Computed values

adsorbate-free amorphous HfO₂, reaction MoOCl4 → MoOCl3* + Cl*, in-plane cell area 1.19 nm², pressure of the gas 10 Pa by transition-state theory on rev-vdW-DF2//r2SCAN+rVV10 (remark: this method missed its lab check on sticking probabilities; an upper limit; no saddle was found; one patch of a glass that a learned potential made; other bonds change too; the adsorbed molecule has a nearly broken bond) → log10(r_net / s⁻¹) per site at 150 °C, competing reactions neglected 4.2, log10(r_net / s⁻¹) per site at 250 °C, competing reactions neglected 4.2, log10(r_net / s⁻¹) per site at 350 °C, competing reactions neglected 4.1, log10(r_net / s⁻¹) per site at 450 °C, competing reactions neglected 4.1
polar orthorhombic (Pca21) ZrO2 with Ca on 3.12% of the cation sites and compensating vacancies on 1.56% of the O sites, (001) film at +2% biaxial strain, one quasi-random Zr31CaO63 cell by r2SCAN+rVV10 (remark: not checked against measurements) → a-axis lattice constant 5.378 Å, unit-cell dimension along the b axis 5.166 Å, c lattice parameter 5.043 Å
clean Rh(111), Cl atom (bonded to H, and to Rh of the surface) of intact adsorbed HCl, θ = 1.01 nm⁻² by r2SCAN+rVV10 (remark: at best metastable, as a reacted form is lower) → bond length d(Cl-H) 1.29 Å, chlorine–rhodium bond distance to the surface 2.52 Å, z − z(top heavy atom of the adsorbate-free surface) 2.6 Å
gas-phase reaction AlH2(SiMe3) → AlH + SiHMe3 by transition-state theory on ωB97M-V//PBE0-D3(BJ) (remark: not checked against measurements) → log10 of the high-pressure-limit rate constant in s⁻¹ at 200 °C -5.1, log10 of the high-pressure-limit rate constant in s⁻¹ at 300 °C -2.0, log10 of the high-pressure-limit rate constant in s⁻¹ at 400 °C 0.1
surface decomposition of SiHCH₃* to SiCH₃* + H* on the Si termination of NbSi₂(10-12) by harmonic transition-state theory on r2SCAN+rVV10//rev-vdW-DF2 (remark: the same calculation in rev-vdW-DF2 missed its lab check on barriers) → log10 k_f(200 °C) in s⁻¹ 13.0, log10 k_f(300 °C) in s⁻¹ 13.1, log10 k_f(400 °C) in s⁻¹ 13.1, log10(k_rev/s⁻¹) at 300 °C, per site at unit coverages 9.1
AlH(acac)(ads) → AlH(ads) + acac(ads) on Cu(111), acac: acetylacetonate by r2SCAN+rVV10//rev-vdW-DF2 (remark: the same calculation in rev-vdW-DF2 missed its lab check) → activation energy from the adsorbed reactant 2.04 eV
a-Ga-Zn-O (cation ratio Ga:Zn = 2:1), Zn atom (bonded to 4 O; 3.11 Å from the defect) at an O vacancy (charge 0; the missing O was bonded to 3 Ga; nearest metals Ga at 1.6 Å, Ga at 1.7 Å, Ga at 2.4 Å, Ga at 2.8 Å and Zn at 3.1 Å) by DFT-r2SCAN (remark: not checked against measurements; a learned potential made the glass; includes a lasting rearrangement of the glass; with the core hole its sign may differ) → initial-state Zn 1s core-level binding energy shift relative to the Zn average in the defect-free film -0.16 eV, initial-state Zn 1s core-level binding energy shift relative to the same atom in the defect-free structure 0.04 eV
adsorbed CH₃CO on Mo(111) by r2SCAN+rVV10//rev-vdW-DF2 (remark: the same calculation in rev-vdW-DF2 missed its lab check) → formation energy E_f with respect to gaseous CH₄, H₂O and H₂ 1.27 eV
amorphous SiO2 with 4.1 OH per nm², band of the bend of OH bonded to Si (mixed with the Si-O stretch of OH bonded to Si; the 3rd highest in wavenumber of 3 such; 2 modes per cell) at the reacting site after the step O-H* + SiMe3Cl → O-SiMe3* + HCl, 1.5 nm² cell by r2SCAN+rVV10 (remark: not checked against measurements; one small patch, and a learned potential made the glass; the product may have lower forms) → IR intensity per cell from the dynamic dipole normal to the surface 56 km/mol
an isolated pair of neutral Ca and Sn atoms, lowest electronic state found, head-on collision, by centre-of-mass energy by scalar-relativistic Hartree-Fock (remark: not checked against measurements) → classical turning point at 1 eV 2.373 Å, classical turning point at 3 eV 2.183 Å, classical turning point at 10 eV 1.831 Å, classical turning point at 30 eV 1.484 Å, classical turning point at 100 eV 1.141 Å, classical turning point at 300 eV 0.849 Å
IGZO (P2/m, monoclinic), complex formed by a N dopant on an O site and a Si dopant on a Ga site, Ga and Zn ordered in rows, charge +2, C1 symmetry, local vibrational mode: the 2nd highest of 3 by DFT-r2SCAN (remark: its lab check passed, but had no case like this) → Δω_harm (²⁸Si→³⁰Si at defect Si) -11.6 cm-1, isotopic shift in harmonic frequency on replacing the defect's ¹⁴N with ¹⁵N -3.3 cm-1
molybdenum disilicide (I4/mmm, tetragonal), freestanding (001) thin film (t = 1.95 nm), 15 atomic planes, Si termination top and bottom, bulk-truncated d_12(Si–Mo) = 1.29 Å, 300 K, I ∥ [010] by RPBE on rescaled r2SCAN geometries (remark: not checked against measurements) → ballistic-limit G/W 5.09 G₀/nm, Sharvin conductance per unit area 0.200 ×10¹⁵ S/m², ballistic G/A as a fraction of the bulk value 1.79, conductivity relative to bulk at the same constant relaxation time 1.58